{"compound": "a-Si:H with C_H = 10 at.% (simulation cell: H12Si108)", "system": "reaction Si-Si + CH3OH → Si-OCH3 + H-Si of one molecule with one Si-Si bond, at one reaction site screened for a low transition-state energy, with a 2.47 Å bond, first shell of attacked Si: 4 Si, of leaving Si: 4 Si at 102°, 104° and 135° from that bond", "method": "r2SCAN+rVV10", "remark": "barely checked against measurements; a learned potential made the glass; other bonds change too; probably about 0.2 eV too low, to judge by coupled cluster on molecules; the highest of 3 saddles; includes the molecule's move from another atom, where it may react more easily", "activation energy relative to the molecule's lowest-energy state next to the bond [eV]": 0.96}
{"compound": "amorphous In-Zn oxide (In:Zn = 1:3)", "system": "In atom (bonded to 5 O; 2.99 Å from the defect) at interstitial H (charge -1; as a hydroxyl; nearest metals Zn at 2.4 Å, Zn at 2.9 Å, In at 2.9 Å, Zn at 2.9 Å and In at 3.0 Å)", "method": "HSE06 on r2SCAN geometries", "remark": "such values missed their lab check, which had only other elements; a learned potential made the glass; it may ionize in a larger cell; metals trap two of the electrons, and in HSE06 such forms are almost never as stable as charge +1; includes a lasting rearrangement of the glass", "¹¹⁵In quadrupolar coupling constant C_Q [MHz]": -194}
{"compound": "Ga-Zn-O in the amorphous phase (Ga:Zn at. ratio 1:5)", "system": "Zn atom (with a share of the trapped electrons; neighbours O at 1.99, 2.03 and 2.13 Å; nearest metal Ga at 2.47 Å; 2.48 Å from the defect) at interstitial H (charge -1; as a hydroxyl; nearest metals Zn at 2.4 Å, Ga at 2.4 Å, Zn at 2.5 Å, Zn at 2.7 Å and Zn at 2.7 Å)", "method": "HSE06 ΔSCF on r2SCAN geometries", "remark": "not checked against measurements; a learned potential made the glass; metals trap two of the electrons, and in HSE06 such forms are almost never as stable as charge +1; includes a lasting rearrangement of the glass; without the cell's charged background, about 0.2 eV higher per unit of positive charge", "core-electron binding energy shift ΔCEBE of Zn 2p from the Zn mean in the defect-free film [eV]": 0.02}
{"compound": "Al2O3-covered, arsenic-terminated In0.5Ga0.5As(001)", "system": "As dangling bond (backed by one Al, one Ga and one In) with added OH (charge 0; 0.6 Å into the In0.5Ga0.5As from the interface; nearest its centre are O at 0.6 Å, H at 1.1 Å and As at 1.5 Å) in a stack", "method": "PBEsol on HSE06 geometries", "remark": "atoms' shifts narrowly missed their lab check; one small model of the interface; the alloy is an ordered stand-in", "initial-state shift in the 2p binding energy of one aluminum atom caused by the defect centered 3.9 Å away [eV]": 0.06, "initial-state shift in the 3d binding energy of one indium atom caused by the defect centered 4.0 Å away [eV]": 0.04, "initial-state shift in the 1s binding energy of one oxygen atom caused by the defect centered 4.2 Å away [eV]": -0.07, "initial-state shift in the 1s binding energy of one oxygen atom caused by the defect centered 4.4 Å away [eV]": -0.01, "initial-state O 1s core-level shift (CLS) in binding energy due to the defect for a single atom at 4.5 Å from its centre (lower in value of 2 inequivalent sites there) [eV]": -0.05, "initial-state contribution to the defect-induced O 1s binding-energy shift ΔE_B of an individual atom 4.5 Å from the defect center (algebraically higher of 2 distinct shifts at that distance) [eV]": 0.02}
{"compound": "2H-MoS2 (P63/mmc) with Sb on 1% of the S sites (3.7×10²⁰ cm⁻³)", "system": "bulk layered crystal, periodic array of neutral dopants, at the undoped r2SCAN+rVV10 lattice, no spin-orbit coupling", "method": "r2SCAN on r2SCAN+rVV10 geometries", "remark": "not checked against measurements", "E_VBM − E_F [eV]": 0.221, "Fermi level position below the conduction band minimum [eV]": 1.214}
{"compound": "monoclinic ZrO2", "space_group": "P2_1/c", "system": "O-site C, on O bonded to 3 Zr at 2.09 Å on average, magnetization 1 μB per cell at charge +3 and 2 μB per cell at charge +2", "method": "DD-r2SCAN", "remark": "it has rearranged away from the named sites; one charge is never the lowest (negative U); the spin is unsure; other motions may carry the capture; the carrier changes its orbital on the way; one vibration describes it poorly; the host also self-traps holes; from an extrapolated curve; such barriers missed their lab check, and real ones can be far lower", "Marcus-theory energy barrier to hole capture, initial charge +2 [eV]": 0.01}
{"compound": "bare rutile GeO2(110)", "system": "ordered monolayer of the phosphonic acid C12H27O3P (R-PO(OH)2 → RPO3H* + H*, R = dodecyl, H* on a surface anion), 2.8 molecules per nm², 1 per cell", "method": "r2SCAN+rVV10 on rev-vdW-DF2 geometries", "remark": "not checked against measurements; sensitive to the slab's thickness", "energy of reaction per attached molecule starting from the unfunctionalised substrate and the gas (negative if downhill) [eV]": -4.33}
{"compound": "missing O atom near the interface of amorphous Al2O3 with amorphous InGaZn4O7", "system": "0.7 Å into the amorphous Al2O3 from interface 1, total charge +2, reaction: H in the O vacancy + H on a nearby anion → the vacancy + H2", "method": "r²SCAN", "remark": "one path at one site in one model; the top is that of the reactants' approach, before the bond breaks; the reactants have a lower arrangement; not checked against measurements", "forward barrier height [eV]": 0.02}
{"compound": "amorphous InGaZnO_x (In/Ga/Zn molar ratio 4/1/1)", "system": "O atom (neighbours In at 2.12 Å (which has 6 O), In at 2.16 Å (6 O), In at 2.17 Å (6 O), In at 2.26 Å (5 O)), undefected host, quenched structure no. 5, broadening width 1 eV, energies corrected to reproduce the experimental peak in ZnO", "method": "LAK with a full core hole on r2SCAN geometries", "remark": "not checked against measurements; a learned potential made the glass", "O K-edge absorption cross section at the 1st of 2 peaks [Mb]": 0.79, "σ_abs at O K-edge peak 2 of 2 [Mb]": 1.01}
{"compound": "a single Au adatom on bare RuO2(110)", "system": "unreacted with the surface", "method": "PBEsol", "remark": "the same calculation in r2SCAN+rVV10 missed its lab check; the slab's magnetism may be an artefact", "energy gain on adsorption of an isolated atom, E(slab) + E(free atom) − E(adatom/slab) [eV]": 1.88}
{"compound": "the gas-phase dissociation Ti(NMe2)3(SMe)⁺ → Ti(NMe2)2(SMe) + NMe2⁺ (rearranged)", "method": "ωB97M-V//ωB97X-D3(BJ)", "remark": "not checked against measurements", "dissociation energy at 0 K [eV]": 1.85}
{"compound": "clean monoclinic HfO2(-111) surface", "system": "N atom (in C6H18N3Sn; bonded to 2 C and Sn) of the adsorbed product of the step Sn(NMe2)4 → Sn(NMe2)3* + NMe2*, coverage = 0.76/nm2", "method": "r2SCAN on r2SCAN+rVV10 geometries", "remark": "the product may have lower forms", "net Bader charge of the nitrogen atom in the ground state [e]": -1.29, "Bader charge on N in the core-hole state, including the charge of the hole [e]": -1.19, "ΔN_Bader of the adsorbate (core-hole state minus ground state, overestimates charge transfer)": 0.20}
{"compound": "GaN(10-10), with one OH on each top Ga and one H on each top N, after adsorbing 6.1 HCl per nm²", "system": "0.99 nm² cell", "method": "r2SCAN+rVV10", "remark": "a rebuilt layer, which a real surface needn't reach; from a provisional projection", "pre-modification mean ICOHP of the back bonds to N that survive, at surface Ga that becomes bonded to 1 added Cl [eV]": -5.52, "ICOHP_avg,after of retained Ga–N back bonds for surface Ga coordinated by 1 added Cl [eV]": -5.69}
{"compound": "cubic In2O3", "system": "O-site vacancy complexed with O-site N, N↑ − N↓ equivalent to 1 μB at q = +2 and 0 μB at q = +1, higher-lying local minimum at q = +2", "method": "HSE06", "remark": "one charge is never the lowest (negative U); the host also self-traps holes; such barriers missed their lab check, and real ones can be far lower", "classical barrier to hole trapping by the defect in charge state +1, from configuration-coordinate curves [eV]": 0.00, "Marcus-theory energy barrier to hole capture, initial charge +1 [eV]": 0.00}
{"compound": "α-cristobalite SiO2(101) with 4.9 single silanols per nm²", "system": "reaction B-O-H* + AlMe3 → B-O-AlMe2* + CH4 (next cycle's ligand exchange; following O-H* + BCl3 → O-BCl2* + HCl and then O-BCl2* + H2O → O-BCl(OH)* + HCl and then O-BCl(OH)* + H2O → O-B(OH)2* + HCl; the grafted B is bonded to one O of the surface), 1.63 nm² cell", "method": "RPBE//r2SCAN+rVV10", "remark": "not checked against measurements", "reactant adsorption energy (negative if bound) [eV]": -0.17}
{"compound": "β-Si3N4(0001) surface with 6.0 NH2 and 6.0 NH groups per nm²", "system": "C atom (in C12H29N3Ta; bonded to 3 H and C; one of 7 alike) of the adsorbed product of the step N-H* + Ta(NtBu)(NEt2)3 → N-Ta(NtBu)(NEt2)2* + HNEt2, coverage = 0.67/nm2", "method": "HSE06 ΔSCF on r2SCAN+rVV10 geometries", "remark": "not checked against measurements; the product may have lower forms", "core-level C 1s binding-energy shift (relative to C bonded to 3 H and C in gaseous Ta(NtBu)(NEt2)3, C-C 1.53 Å) [eV]": -0.68}
{"compound": "interstitial F in the subsurface of Co/Si-terminated CoSi(100)", "system": "1.3 F/nm², most stable site at depth ≤ 2.15 Å", "method": "r2SCAN+rVV10 on rescaled rev-vdW-DF2 geometries", "remark": "the same calculation in rev-vdW-DF2 missed its lab check on pure metals; the slab may have a lower magnetic state", "relative energy vs. surface F [eV]": 5.35}
{"compound": "an O vacancy near the interface of Al2SiO5 on GaN(0001)", "system": "5.0 Å into the amorphous Al2SiO5 from interface 1, the Ga face, (0001), of GaN against Al2SiO5, total charge 0, reaction: the O vacancy + H2 → 2 H on its cations", "method": "HSE06", "remark": "one path at one site in one model; may include a change elsewhere in the stack; not checked against measurements", "E_IS relative to neutral site + H2(g) [eV]": 0.13, "transition-state energy relative to the isolated neutral site and gas-phase H2 [eV]": 1.94, "final-state energy relative to the isolated neutral site and gas-phase H2 [eV]": -0.48}
{"compound": "CH2 coadsorbed with acac on Rh(111) (acac preadsorbed at 1.9 nm⁻²)", "system": "1.57 nm² cell, acac: acetylacetonate", "method": "RPBE//rev-vdW-DF2", "remark": "the same calculation in rev-vdW-DF2 missed its lab check on clean surfaces", "formation energy with CH4(g) and H2(g) as reference states [eV]": 1.55}
{"compound": "gas-phase abstraction Si(CH3)3(N(CH3)2) + O → Si(CH3)3(N(CH2)(CH3)) + OH", "method": "r2SCAN-D4//ωB97X-D3(BJ)", "remark": "the same calculation in ωB97M-V missed its lab check on activation energies", "activation enthalpy at 298 K relative to the separated reactants on the triplet surface [kJ/mol]": -43.2}
{"compound": "R3m phase of InGaZnO4 with yttrium impurities occupying 6.25% of the zinc lattice sites (7.7×10²⁰ per cm³)", "system": "host with Ga and Zn not mixed within a layer, neutral dopants in periodic supercell geometry, lattice held at undoped r2SCAN values, site sym. 3m", "method": "r²SCAN", "remark": "not checked against measurements", "⟨d_NN⟩ around Y [Å]": 2.136, "shortest Y nearest-neighbor distance [Å]": 2.123, "largest first-shell Y–neighbor separation [Å]": 2.140, "magnitude of the Y off-centring from the lattice site [Å]": 0.01, "average nearest-neighbor distance of the replaced atom in the undoped crystal [Å]": 1.987}
{"compound": "one Pt atom adsorbed on a freestanding 1H-MoS2 monolayer bearing one upper-surface V_S, at 4% biaxial tension", "method": "HSE06+rVV10 on r2SCAN+rVV10 geometries", "remark": "the same calculation in r2SCAN+rVV10 missed its lab check", "binding strength at the deepest site, measured from the isolated atom (positive if bound) [eV]": 6.09, "ΔE_TS for atom permeation, referenced to the gas-phase atom [eV]": -2.49, "energy at the most stable site relative to an adatom on the pristine sheet [eV]": -2.93, "energy of the penetration transition state referenced to the adatom on the pristine sheet [eV]": 0.66}
{"compound": "Cu2Lu", "space_group": "Imma", "method": "RPBE", "remark": "not checked against measurements", "ballistic-limit conductance per cross-sectional area, current crossing the (111) plane [×10¹⁵ S/m²]": 0.687, "orientation-averaged ballistic conductance per unit area [×10¹⁵ S/m²]": 0.614}
{"compound": "Ga-Zn-O in the amorphous phase (Ga:Zn at. ratio 1:1)", "system": "Zn atom (with a share of the trapped electrons; neighbours O at 1.85 and 2.19 Å; nearest metal Ga at 2.41 Å; 3.82 Å from the defect) at interstitial H (charge -1; as a hydroxyl; nearest metals Zn at 2.4 Å, Ga at 2.5 Å, Ga at 2.6 Å, Zn at 2.7 Å and Ga at 3.0 Å)", "method": "r²SCAN", "remark": "not checked against measurements; a learned potential made the glass; metals trap two of the electrons; includes a lasting rearrangement of the glass; without the cell's charged background, about 0.2 eV higher per unit of positive charge; with the core hole its sign may differ", "initial-state Zn 1s core-level shift (CLS) from the mean Zn binding energy in the defect-free film [eV]": 0.88, "Zn 1s binding energy shift in the initial-state approximation, relative to the same atom without the defect [eV]": 0.61}